First-principles data

Task: estimate the r2SCAN+rVV10//rev-vdW-DF2 result for transfer of the CH<sub>3</sub>NC(CH<sub>3</sub>)NCH<sub>2</sub> ligand from adsorbed Ru(CH<sub>3</sub>NC(CH<sub>3</sub>)NCH<sub>2</sub>) to the Ru(10-11) surface, giving Ru* and CH<sub>3</sub>NC(CH<sub>3</sub>)NCH<sub>2</sub>* (remark: the same calculation in rev-vdW-DF2 missed its lab check; an earlier saddle may be higher).
Answer: activation barrier from the adsorbed reactant 0.47 eV

Task: estimate the r2SCAN+rVV10//rev-vdW-DF2 result for the reaction Rh(acac)(CO)2* → Rh(acac)(CO)* + CO* on Rh(111) (acac: acetylacetonate) (remark: the same calculation in rev-vdW-DF2 missed its lab check; the slab's lower magnetic state isn't used).
Answer: activation barrier from the adsorbed reactant 0.23 eV and energy of the transition state relative to the gas-phase reactant -3.71 eV

Q: What does RPBE//rev-vdW-DF2 give for the surface reaction CHC(CH)CH(ad) → CHCCH(ad) + CH(ad) on Si-terminated MoSi<sub>2</sub>(10-11) (hexagonal phase) (remark: the surface itself rearranges)?
A: The activation barrier from the adsorbed reactant is 1.38 eV.

Task: estimate the RPBE//rev-vdW-DF2 result for hydrogen transfer from adsorbed CHNH<sub>2</sub> to the Si-terminated HfSi(210) surface (b < c < a setting) to form adsorbed CNH<sub>2</sub>.
Answer: activation barrier from the adsorbed reactant 1.16 eV

Task: estimate the r2SCAN+rVV10//rev-vdW-DF2 result for hydrogen transfer from adsorbed C<sub>2</sub>H<sub>2</sub> to the Si-terminated TiSi(210) surface (b < c < a setting) to form adsorbed CHC (remark: the same calculation in rev-vdW-DF2 missed its lab check).
Answer: activation barrier from the adsorbed reactant 1.46 eV and energy of the transition state relative to the gas-phase reactant -1.27 eV

Q: What does RPBE//rev-vdW-DF2 give for the surface reaction W(OH)F<sub>4</sub>_ads → WF<sub>4</sub>_ads + OH_ads on tetragonal WSi<sub>2</sub>(112), Si termination?
A: The activation barrier from the adsorbed reactant is 0.12 eV.

Q: What does rev-vdW-DF2 give for the reaction C2* → 2 C* on Si-terminated NbSi2(10-12) (remark: this method missed its lab check; the saddle has no imaginary mode on a rigid slab)?
A: The activation barrier from the adsorbed reactant is 1.43 eV.

Task: estimate the optB88-vdW//rev-vdW-DF2 result for Mo(NH)(CO)₃* dissociation to Mo(CO)₃* + NH* on β-Mo₂N(001) (Mo/N termination) (remark: the same calculation in rev-vdW-DF2 missed its lab check).
Answer: activation barrier from the adsorbed reactant 0.63 eV

Task: estimate the RPBE//rev-vdW-DF2 result for the reaction Ru(acac)(CO)2* → Ru(CO)2* + acac* on Ru/Si-terminated CsCl-type RuSi(110) (acac: acetylacetonate) (remark: the saddle is mainly another motion than the bond's breaking).
Answer: activation barrier from the adsorbed reactant 1.36 eV

Task: estimate the RPBE//rev-vdW-DF2 result for the reaction cyclo[C(CH3)CH2CH2CH2CH2]* → cyclo[C(CH3)CH2CH2CH2CH]* + H* on Si-terminated PtSi(011) (axes b < a < c).
Answer: activation barrier from the adsorbed reactant 1.14 eV

Q: What does r2SCAN+rVV10//rev-vdW-DF2 give for BHF* dissociation to BH* + F* at the (110) surface of tungsten (remark: the same calculation in rev-vdW-DF2 missed its lab check)?
A: The activation barrier from the adsorbed reactant is 1.11 eV.

Q: What does r2SCAN+rVV10//rev-vdW-DF2 give for the elementary step cyclo[C(CH<sub>2</sub>CH<sub>3</sub>)(SiH)CHCHCHCH]* → cyclo[C(CH<sub>2</sub>CH<sub>3</sub>)(Si)CHCHCHCH]* + H* on the Ni/Si-terminated NiSi(111) surface (remark: the same calculation in rev-vdW-DF2 missed its lab check; the surface itself rearranges)?
A: The activation barrier from the adsorbed reactant is 0.68 eV.

Task: estimate the r2SCAN+rVV10//rev-vdW-DF2 result for the reaction Ti(NH2)Br3* → Ti(HBr)(NH)Br2* on N/Ti-terminated TiN(100) (remark: the same calculation in rev-vdW-DF2 missed its lab check).
Answer: activation barrier from the adsorbed reactant 3.09 eV

Q: What does optB88-vdW//rev-vdW-DF2 give for the reaction AlH2(N(CH3)2)* → AlH(N(CH3)2)* + H* on Al-terminated γ-TiAl(110) (remark: the same calculation in rev-vdW-DF2 missed its lab check; the saddle is mainly another motion than the bond's breaking)?
A: The activation barrier from the adsorbed reactant is 0.17 eV and the energy of the transition state relative to the gas-phase reactant is -2.08 eV.

Q: What does r2SCAN+rVV10//rev-vdW-DF2 give for the reaction CHCCHCC* → CCCHCC* + H* on Al/Ni-terminated NiAl(110) (remark: the same calculation in rev-vdW-DF2 missed its lab check)?
A: The activation barrier from the adsorbed reactant is 0.91 eV.

Task: estimate the rev-vdW-DF2 result for the reaction IrO(hfac)* → IrO* + hfac* on Ir(211) (hfac: hexafluoroacetylacetonate) (remark: this method missed its lab check; the saddle is mainly another motion than the bond's breaking).
Answer: activation barrier from the adsorbed reactant 0.54 eV

Q: What does r2SCAN+rVV10//rev-vdW-DF2 give for AlCl₃(ads) → AlCl₂(ads) + Cl(ads) on Al-terminated θ-phase CuAl₂(001) (remark: the same calculation in rev-vdW-DF2 missed its lab check)?
A: The activation barrier from the adsorbed reactant is 0.33 eV and the energy of the transition state relative to the gas-phase reactant is -1.47 eV.

Q: What does optB88-vdW//rev-vdW-DF2 give for the conversion of cyclo[CH(SiCl)CHCHCHCH]* to cyclo[CH(Si)CHCHCHCH]* + Cl* over IrSi(011) (Si-terminated, axes chosen so that b < a < c) (remark: the same calculation in rev-vdW-DF2 missed its lab check; the saddle is mainly another motion than the bond's breaking)?
A: The activation barrier from the adsorbed reactant is 0.69 eV.

Task: estimate the RPBE//rev-vdW-DF2 result for CH<sub>2</sub>C(CH)OH* dissociation to CH<sub>2</sub>C(CH)O* + H* at the (111) surface of platinum.
Answer: activation barrier from the adsorbed reactant 0.90 eV

Q: What does optB88-vdW//rev-vdW-DF2 give for cyclo[CH(SiI<sub>2</sub>)CHCHCHCH]* → cyclo[CH(SiI)CHCHCHCH]* + I* on Ni-terminated δ-Ni<sub>2</sub>Si(100) (axes b < a < c) (remark: the same calculation in rev-vdW-DF2 missed its lab check)?
A: The activation barrier from the adsorbed reactant is 0.06 eV.

Task: estimate the RPBE//rev-vdW-DF2 result for splitting of Al(CH<sub>3</sub>)<sub>2</sub>ClI* into Al(CH<sub>3</sub>)ClI* + CH<sub>3</sub>* on the mixed aluminum/scandium-terminated Al<sub>3</sub>Sc(111) surface (remark: a lower path, on which other bonds change too, may exist; the saddle is mainly another motion than the bond's breaking).
Answer: activation barrier from the adsorbed reactant 1.20 eV

Task: estimate the r2SCAN+rVV10//rev-vdW-DF2 result for the decomposition of adsorbed cyclic CH(O)CHCHCHCH to adsorbed cyclopentadienyl and adsorbed atomic oxygen on the (110) surface of molybdenum (remark: the same calculation in rev-vdW-DF2 missed its lab check).
Answer: activation barrier from the adsorbed reactant 0.23 eV

Q: What does RPBE//rev-vdW-DF2 give for CCCHCO* dissociation to CCHCC* + O* at the (111) surface of copper?
A: The activation barrier from the adsorbed reactant is 2.02 eV.

Q: What does RPBE//rev-vdW-DF2 give for dissociation of adsorbed C<sub>2</sub>H<sub>6</sub> into C<sub>2</sub>H<sub>5</sub>* and H* on Al-terminated Al<sub>3</sub>Ta(110)?
A: The activation barrier from the adsorbed reactant is 1.82 eV and the energy of the transition state relative to the gas-phase reactant is 1.90 eV.